Task: estimate the derived from DFT (r²SCAN) result for Cu₄P₃Se₄ (P1̄, No. 2).
Answer: Eg (r2SCAN starting point of G0W0) 1.07 eV

Task: estimate the derived from DFT (r²SCAN) result for Os₂Ge₃ (P4̄c2, No. 116).
Answer: Eg (r2SCAN starting point of G0W0) 1.02 eV